Computed values

Formula  Case  Theory  Remark  Axial hyperfine parameter b of ⁹¹Zr (defined by A∥ = a + 2b) [MHz]
monoclinic zirconia  silicon-vacancy pair (Si_Zr–V_O), charge +1, spin 1/2, on the O site with 3 Zr at a mean 2.09 Å, about C1 symmetry, nucleus: Zr with 6 O at 2.04 to 2.35 Å, 3.82 Å from the atom with the most spin  DD-PBE0 on HSE06 geometries  hardly checked against measurements for such a metal; this charge is never the stable one; the orbital term is left out, and may be large; the isotropic part lacks core polarization  -12.2